Simulation summary

formula	case	method	remark	result
an extra N atom in amorphous TiSi	in one cell, at the highest saddle of the easiest endless path, with nearby atoms Si 1.81, Si 1.89, Ti 2.03, Ti 2.07, Ti 2.24 Å away, without zero-point energy	RPBE on rescaled r2SCAN geometries	not checked against measurements; for H in metallic glasses such barriers are mostly above the measured ones; a learned potential made the glass	permeation activation energy (per atom, referenced to gas-phase N2) 0.62 eV; activation energy for diffusion Q_d 2.38 eV
added oxygen atom in amorphous TiSi	in one cell, at the highest saddle of the easiest endless path, with nearby atoms Si 1.69, Ti 2.00, Ti 2.06 Å away, without zero-point energy	PBEsol on rescaled r2SCAN geometries	not checked against measurements; for H in metallic glasses such barriers are mostly above the measured ones; a learned potential made the glass	permeation activation energy (per atom, referenced to gas-phase triplet O2) -2.01 eV
added oxygen atom in amorphous Ta4N5	in one cell, at the highest saddle of the easiest endless path, with nearby atoms Ta 1.99, Ta 2.04, Ta 2.18, Ta 2.34 Å away, without zero-point energy	PBEsol on rescaled r2SCAN geometries	not checked against measurements; a lower path may have been missed; for H in metallic glasses such barriers are mostly above the measured ones; a learned potential made the glass	permeation activation energy (per atom, referenced to gas-phase triplet O2) -0.46 eV
an extra F atom in amorphous MoN	mean over cells, without zero-point energy	PBEsol on rescaled r2SCAN geometries	not checked against measurements; for H in metallic glasses such barriers are mostly above the measured ones; a learned potential made the glass	permeation activation energy (per atom, referenced to gas-phase F2) -0.42 eV
added fluorine atom in amorphous Mo2C	in one cell, at the highest saddle of the easiest endless path, with nearby atoms Mo 2.09, Mo 2.16, Mo 2.20, Mo 2.44, Mo 2.55 Å away, without zero-point energy	r2SCAN	not checked against measurements; for H in metallic glasses such barriers are mostly above the measured ones; a learned potential made the glass	permeation activation energy (per atom, referenced to gas-phase F2) 0.10 eV; activation energy for diffusion Q_d 2.24 eV
an extra C atom in amorphous Ta4N5	in one cell, at the highest saddle of the easiest endless path, with nearby atoms N 1.50, Ta 2.02, Ta 2.06, Ta 2.37 Å away, without zero-point energy	RPBE on rescaled r2SCAN geometries	not checked against measurements; for H in metallic glasses such barriers are mostly above the measured ones; a learned potential made the glass	activation energy of permeation (per atom, from diamond) 3.42 eV; activation energy for diffusion Q_d 3.08 eV
added carbon atom in amorphous TiSi	in one cell, at the highest saddle of the easiest endless path, with nearby atoms Si 1.87, Si 1.93, Ti 2.01, Ti 2.05, Ti 2.39 Å away, without zero-point energy	PBEsol on rescaled r2SCAN geometries	not checked against measurements; for H in metallic glasses such barriers are mostly above the measured ones; a learned potential made the glass	activation energy of permeation (per atom, from diamond) 1.34 eV; activation energy for diffusion Q_d 2.28 eV
added hydrogen atom in amorphous Ti35Si22N43	in one cell, at the highest saddle of the easiest endless path, with nearby atoms N 1.41, Ti 1.82, Ti 2.19 Å away, without zero-point energy	RPBE on rescaled r2SCAN geometries	not checked against measurements; for H in metallic glasses such barriers are mostly above the measured ones; a learned potential made the glass	permeation activation energy (per atom, referenced to gas-phase H2) 1.17 eV; activation energy for diffusion Q_d 1.51 eV
added hydrogen atom in amorphous TiSi	in one cell, at the highest saddle of the easiest endless path, with nearby atoms Si 1.70, Ti 1.80, Ti 1.84 Å away, without zero-point energy	PBEsol on rescaled r2SCAN geometries	not checked against measurements; for H in metallic glasses such barriers are mostly above the measured ones; a learned potential made the glass	permeation activation energy (per atom, referenced to gas-phase H2) 0.41 eV; activation energy for diffusion Q_d 1.04 eV
added hydrogen atom in amorphous Ti60Ni40	in one cell, at the highest saddle of the easiest endless path, with nearby atoms Ni 1.62, Ti 1.91, Ti 1.95, Ti 2.05 Å away, without zero-point energy	PBEsol on rescaled r2SCAN geometries	the same calculation in r2SCAN missed its lab check on diffusion barriers; for H in metallic glasses such barriers are mostly above the measured ones; a learned potential made the glass	permeation activation energy (per atom, referenced to gas-phase H2) -0.36 eV; activation energy for diffusion Q_d 0.56 eV
an extra O atom in amorphous Ta50N32O18	in one cell, at the highest saddle of the easiest endless path, with nearby atoms Ta 1.94, Ta 2.01, Ta 2.10 Å away, without zero-point energy	PBEsol on rescaled r2SCAN geometries	not checked against measurements; exchange with the host's own atoms wasn't searched, and may be easier; for H in metallic glasses such barriers are mostly above the measured ones; a learned potential made the glass	permeation activation energy (per atom, referenced to gas-phase triplet O2) -1.14 eV; activation energy for diffusion Q_d 2.55 eV
an extra H atom in amorphous Ti35Al15N50	in one cell, at the highest saddle of the easiest endless path, with nearby atoms Ti 1.73, Ti 1.84, N 2.23 Å away, without zero-point energy	r2SCAN	not checked against measurements; for H in metallic glasses such barriers are mostly above the measured ones; a learned potential made the glass	permeation activation energy (per atom, referenced to gas-phase H2) 1.16 eV; activation energy for diffusion Q_d 1.93 eV
added hydrogen atom in amorphous Ir45Ta55	in one simulation cell, at the highest saddle point of the most favorable long-range diffusion path, 1.80, 1.80 and 1.83 Å from neighboring Ta atoms, excluding zero-point energy	PBEsol on rescaled r2SCAN geometries	the same calculation in r2SCAN missed its lab check on diffusion barriers; for H in metallic glasses such barriers are mostly above the measured ones; a learned potential made the glass	permeation activation energy (per atom, referenced to gas-phase H2) 0.35 eV; activation energy for diffusion Q_d 0.88 eV
added oxygen atom in amorphous Ti42Si8N50	in one cell, at the highest saddle of the easiest endless path, with nearby atoms Ti 2.01, Si 2.02, Ti 2.03 Å away, without zero-point energy	PBEsol on rescaled r2SCAN geometries	not checked against measurements; for H in metallic glasses such barriers are mostly above the measured ones; a learned potential made the glass	permeation activation energy (per atom, referenced to gas-phase triplet O2) -2.53 eV; activation energy for diffusion Q_d 1.90 eV
added chlorine atom in amorphous WN	averaged over supercells, no ZPE correction	RPBE on rescaled r2SCAN geometries	not checked against measurements; leaves out a cell with no converged saddle; for H in metallic glasses such barriers are mostly above the measured ones; a learned potential made the glass	permeation activation energy (per atom, referenced to gas-phase Cl2) 5.07 eV
added oxygen atom in amorphous W2N	averaged over supercells, no ZPE correction	RPBE on rescaled r2SCAN geometries	not checked against measurements; a cell of the glass isn't fully settled; one hop may have a higher saddle; for H in metallic glasses such barriers are mostly above the measured ones; a learned potential made the glass	permeation activation energy (per atom, referenced to gas-phase triplet O2) -0.03 eV; activation energy for diffusion Q_d 2.39 eV
added hydrogen atom in amorphous Ta50N32O18	in one cell, at the highest saddle of the easiest endless path, with nearby atoms Ta 1.75, Ta 1.77, N 1.89 Å away, without zero-point energy	RPBE on rescaled r2SCAN geometries	not checked against measurements; for H in metallic glasses such barriers are mostly above the measured ones; a learned potential made the glass	permeation activation energy (per atom, referenced to gas-phase H2) 0.69 eV; activation energy for diffusion Q_d 1.12 eV
added hydrogen atom in amorphous Pd80Si20	in one simulation cell, at the highest saddle point of the most favorable long-range diffusion path, 1.70, 1.71 and 1.81 Å from neighboring Pd atoms, excluding zero-point energy	RPBE on rescaled r2SCAN geometries	the same calculation in r2SCAN missed its lab check on diffusion barriers; for H in metallic glasses such barriers are mostly above the measured ones; a learned potential made the glass	permeation activation energy (per atom, referenced to gas-phase H2) 0.33 eV; activation energy for diffusion Q_d 0.33 eV
added chlorine atom in amorphous Ti42Si8N50	in one cell, at the highest saddle of the easiest endless path, with nearby atoms Si 2.08, Ti 2.35, Ti 2.67, Ti 2.73 Å away, without zero-point energy	PBEsol on rescaled r2SCAN geometries	not checked against measurements; the glass itself settled at a saddle, which makes this unsure; for H in metallic glasses such barriers are mostly above the measured ones; a learned potential made the glass	permeation activation energy (per atom, referenced to gas-phase Cl2) 1.84 eV
an extra C atom in amorphous Ta2N	in one cell, at the highest saddle of the easiest endless path, with nearby atoms Ta 2.00, Ta 2.03, Ta 2.18, Ta 2.42 Å away, without zero-point energy	r2SCAN	not checked against measurements; an unconverged hop may be higher; for H in metallic glasses such barriers are mostly above the measured ones; a learned potential made the glass	activation energy of permeation (per atom, from diamond) 1.80 eV; activation energy for diffusion Q_d 2.93 eV
added hydrogen atom in amorphous Pd78Cu6Si16	in one simulation cell, at the highest saddle point of the most favorable long-range diffusion path, 1.70, 1.74 and 1.75 Å from neighboring Pd atoms, excluding zero-point energy	PBEsol on rescaled r2SCAN geometries	the same calculation in r2SCAN missed its lab check on diffusion barriers; for H in metallic glasses such barriers are mostly above the measured ones; a learned potential made the glass	permeation activation energy (per atom, referenced to gas-phase H2) -0.03 eV
added carbon atom in amorphous Ru50Ta50	averaged over supercells, no ZPE correction	PBEsol on rescaled r2SCAN geometries	not checked against measurements; for H in metallic glasses such barriers are mostly above the measured ones; a learned potential made the glass	activation energy of permeation (per atom, from diamond) 1.02 eV; activation energy for diffusion Q_d 1.95 eV
an extra O atom in amorphous Ta75Si25	in one cell, at the highest saddle of the easiest endless path, with nearby atoms Ta 2.02, Ta 2.10, Ta 2.19, Ta 2.57 Å away, without zero-point energy	PBEsol on rescaled r2SCAN geometries	not checked against measurements; for H in metallic glasses such barriers are mostly above the measured ones; a learned potential made the glass	permeation activation energy (per atom, referenced to gas-phase triplet O2) -2.28 eV; activation energy for diffusion Q_d 1.80 eV
an extra C atom in amorphous Ti42Si8N50	in one cell, at the highest saddle of the easiest endless path, with nearby atoms Ti 1.99, Ti 2.01, Ti 2.13 Å away, without zero-point energy	PBEsol on rescaled r2SCAN geometries	not checked against measurements; for H in metallic glasses such barriers are mostly above the measured ones; a learned potential made the glass	activation energy of permeation (per atom, from diamond) 2.66 eV; activation energy for diffusion Q_d 3.77 eV
added nitrogen atom in amorphous W2N	averaged over supercells, no ZPE correction	RPBE on rescaled r2SCAN geometries	not checked against measurements; the glass itself settled at a saddle, which makes this unsure; leaves out a cell with no converged saddle; exchange with the host's own atoms wasn't searched, and may be easier; for H in metallic glasses such barriers are mostly above the measured ones; a learned potential made the glass	permeation activation energy (per atom, referenced to gas-phase N2) 1.49 eV
added hydrogen atom in amorphous Cu50Zr50	in one cell, at the highest saddle of the easiest endless path, with nearby atoms Cu 1.72, Zr 2.03, Zr 2.05, Zr 2.53 Å away, without zero-point energy	PBEsol on rescaled r2SCAN geometries	the same calculation in r2SCAN missed its lab check on diffusion barriers; for H in metallic glasses such barriers are mostly above the measured ones; a learned potential made the glass	permeation activation energy (per atom, referenced to gas-phase H2) -0.33 eV; activation energy for diffusion Q_d 0.61 eV
an extra O atom in amorphous Ta50C25N25	in one cell, at the highest saddle of the easiest endless path, with nearby atoms Ta 2.04, Ta 2.08, Ta 2.09 Å away, without zero-point energy	r2SCAN	not checked against measurements; for H in metallic glasses such barriers are mostly above the measured ones; a learned potential made the glass	permeation activation energy (per atom, referenced to gas-phase triplet O2) -1.53 eV; activation energy for diffusion Q_d 2.36 eV
added hydrogen atom in amorphous Ti37Al27C36	in one cell, at the highest saddle of the easiest endless path, with nearby atoms Al 1.66, Ti 1.83, C 2.14 Å away, without zero-point energy	RPBE on rescaled r2SCAN geometries	not checked against measurements; for H in metallic glasses such barriers are mostly above the measured ones; a learned potential made the glass	permeation activation energy (per atom, referenced to gas-phase H2) 0.77 eV; activation energy for diffusion Q_d 1.05 eV
an extra N atom in amorphous Ta2N	in one cell, at the highest saddle of the easiest endless path, with nearby atoms Ta 1.99, Ta 2.13, Ta 2.17 Å away, without zero-point energy	PBEsol on rescaled r2SCAN geometries	not checked against measurements; exchange with the host's own atoms wasn't searched, and may be easier; for H in metallic glasses such barriers are mostly above the measured ones; a learned potential made the glass	permeation activation energy (per atom, referenced to gas-phase N2) -0.13 eV; activation energy for diffusion Q_d 2.21 eV
added fluorine atom in amorphous TiSi	in one cell, at the highest saddle of the easiest endless path, with nearby atoms Ti 2.10, Ti 2.12, Ti 2.19, Si 2.28 Å away, without zero-point energy	RPBE on rescaled r2SCAN geometries	not checked against measurements; for H in metallic glasses such barriers are mostly above the measured ones; a learned potential made the glass	permeation activation energy (per atom, referenced to gas-phase F2) -0.75 eV
an extra F atom in amorphous Ti42Si8N50	in one cell, at the highest saddle of the easiest endless path, with nearby atoms Ti 2.01, Ti 2.03, Ti 2.07, N 2.30, Ti 2.49 Å away, without zero-point energy	PBEsol on rescaled r2SCAN geometries	not checked against measurements; for H in metallic glasses such barriers are mostly above the measured ones; a learned potential made the glass	permeation activation energy (per atom, referenced to gas-phase F2) -1.88 eV
an extra C atom in amorphous W2N	in one cell, at the highest saddle of the easiest endless path, with nearby atoms W 1.92, W 1.99, W 2.01 Å away, without zero-point energy	RPBE on rescaled r2SCAN geometries	not checked against measurements; for H in metallic glasses such barriers are mostly above the measured ones; a learned potential made the glass	activation energy of permeation (per atom, from diamond) 1.79 eV